First-principles data

formula & space group & method & Weiss constant θ [K] \\
\hline
W$_3$O$_8$ & Cmmm & r2SCAN meta-GGA & 9.5 \\